DFT results

Within transition-state theory on rev-vdW-DF2//r²SCAN+rVV10, the reaction [C5H13O2Si]* + Ru(tmm)(CO)3 → [C5H13O2Si]Ru(tmm)(CO)2* + CO (Ru(tmm)(CO)3 = tricarbonyl(trimethylenemethane)ruthenium) at a full inhibitor layer of trimethoxy(propyl)silane (bound by Si(nPr)(OMe)3 + H* → SiC5H13O2* + CH4O; 2.8 per nm²) on amorphous SiO2 with 4.1 OH per nm² (1.45 nm² cell, gas at 10 Pa) (remark: not checked against measurements; an unconfirmed saddle; one patch of a glass that a learned potential made; the separated products may be too high; the slab has a lower form; with estimated vibrations) is found to have a log10 of the site-normalized net reaction rate in s⁻¹ at 150 °C, with competing channels neglected of -18.3, a log10 of the site-normalized net reaction rate in s⁻¹ at 250 °C, with competing channels neglected of -15.2 and a log10 of the site-normalized net reaction rate in s⁻¹ at 350 °C, with competing channels neglected of -13.0. Within transition-state theory on optB88-vdW//r²SCAN+rVV10, the reaction TiCl4 → TiCl3* + Cl* at a full inhibitor layer of bis(dimethylamino)dimethylsilane (bound by SiMe2(NMe2)2 → SiC6H17N2* + ½ H2; 1.9 per nm²), less one molecule per cell, on bare Ru(0001) slab (lateral cell area 1.57 nm², under 10 Pa of gas) (remark: not checked against measurements; the product can fall back, so it assumes a further step that takes 1 s; with estimated vibrations) is found to have a log10 of the site-normalized net reaction rate in s⁻¹ at 150 °C, with competing channels neglected of 1.2, a log10 of the site-normalized net reaction rate in s⁻¹ at 250 °C, with competing channels neglected of 1.1 and a log10 of the site-normalized net reaction rate in s⁻¹ at 350 °C, with competing channels neglected of 1.1.